Computed values

Task: estimate the DFT (r2SCAN) result for ordered In₀.₁₂₅Al₀.₈₇₅N (Cm, No. 8) (remark: no self-trapped carrier was found).
Answer: hole self-trapping energy 0.00 eV

Q: What does r²SCAN+rVV10 give for ScInTe₃ (Cmc2₁, No. 36) (remark: no self-trapped carrier was found)?
A: The hole self-trapping energy is 0.00 eV.